Calculated properties

* K3Os(SO2)(CN)4·H2O [P-1]: r2SCAN+rVV10 elastic constant (C44) 13.3 GPa, elastic constant (C55) 17.3 GPa, elastic constant (C66) 11.0 GPa, elastic constant (C14) 2.8 GPa, elastic constant (C15) -2.8 GPa, elastic constant (C16) -2.4 GPa
* C2H10Cl2N2O [P21/c]: HSE06 calculated least direct gap 6.95 eV, calculated band gap with spin-orbit coupling 6.94 eV
* LaNiIrGe2 [P4/nmm]: r²SCAN formation energy -0.82 eV per atom
* SrLa4Pd4 [I4/m]: r²SCAN quadrupole coupling size (La) 22.1 MHz, highest NQR line (La) 4.73 MHz, field gradient Vzz (Pd) -6.12 ×10²¹ V/m², field gradient's asymmetry (Pd) 0.10, quadrupole coupling size (Pd) 97.6 MHz, highest NQR line (Pd) 29.2 MHz
* EuReN3 [C2/c]: r²SCAN largest spin moment within a sphere 6.57 μB
* MnCuAs [Pnma]: r²SCAN bulk modulus 94 GPa
* CuZnCr4Te8 [F-43m]: r2SCAN+rVV10 electrons per atom (filled shells, Te 5s) 1.8, band centre from the Fermi level (filled shells, Te 5s) -11.27 eV, electrons per atom (filled shells, Te 5p) 4.5, band centre from the Fermi level (filled shells, Te 5p) -2.84 eV
* Sr2YPtO6 [Fm-3m]: r²SCAN states at Fermi level with spin-orbit coupling 0.41 per eV per atom
* C22H18CdN8O8 [P-1]: r2SCAN+rVV10 elastic constant (C45) -4.4 GPa, elastic constant (C46) 1.0 GPa, elastic constant (C56) -2.0 GPa
* Zr8NbBi2 [C2/m]: r²SCAN states at the Fermi level 0.83 per eV per atom
* Ca3Pd4Al7 [C2/m]: r²SCAN (remark: metallic, and in good metals electrons carry most of the heat) bulk over shear modulus 2.20, longitudinal sound speed 5.48 km/s, transverse sound speed 2.92 km/s, mean sound speed 3.26 km/s, Debye temperature 366 K, minimum lattice thermal conductivity 0.90 W/(m K)
* chalcopyrite copper aluminum disulfide: r²SCAN shear modulus 38.3 GPa, Young's modulus 100 GPa, Poisson ratio 0.31, density 3.50 g/cm³, hydrostatic bulk modulus 88.3 GPa, universal anisotropy index 0.81 [experimental value: density = 3.47 g/cm³ (chalcopyrite), bulk modulus = 99 GPa (chalcopyrite)]
* SrTeSe2 [P1]: r2SCAN+rVV10 nearest neighbours (Te–Se) 2.58 Å, nearest neighbours (Sr–Se) 3.12 Å
* Ba3Zn2Ge3 [Cmcm]: r²SCAN nearest neighbours (Zn–Ge) 2.64 Å, nearest neighbours (Ge–Ge) 2.65 Å, nearest neighbours (Ba–Zn) 3.28 Å, nearest neighbours (Ba–Ge) 3.29 Å
* C28H24HgN2O2S2 [P-1]: r2SCAN+rVV10 energy above hull 176 meV/atom, cohesive energy 5.06 eV/atom, density 1.88 g/cm³, formation energy with spin-orbit coupling -0.077 eV/atom
* V5Cr4Ni [P4/mmm]: r2SCAN + SOC magnetic anisotropy constant -0.28 MJ/m³, magnetic anisotropy energy -0.024 meV per magnetic atom, spin magnetisation 0.06 T